Calculated properties

r2SCAN gives Na5H4F (space group R-3m) a volume per atom of 13 Å³ per atom.